rev-vdW-DF2 predicts that atomic Si adlayer on Rh(100) (slab cell with a surface area of 1.16 nm²) (remark: at best metastable in rev-vdW-DF2) has a mean formation energy per adsorbate (16.3 per nm², against SiH4(g) and H2(g)) of -1.18 eV.

rev-vdW-DF2 gives an adlayer of Cp on Al/Cu-terminated θ-CuAl2(101) (slab cell with a surface area of 1.88 nm²) (remark: not checked against measurements) a mean formation energy per adsorbate (4.8 per nm², against CH4(g) and H2(g)) of 5.78 eV and a mean formation energy per adsorbate (5.3 per nm², against CH4(g) and H2(g)) of 6.00 eV.

rev-vdW-DF2 predicts that an adlayer of NH2 on Al-terminated NiAl(100) (1.0 nm² cell) (remark: not checked against measurements; the surface itself rearranges; at best metastable in rev-vdW-DF2) has a mean formation energy per adsorbate (13.1 per nm², against NH3(g) and H2(g)) of -0.88 eV.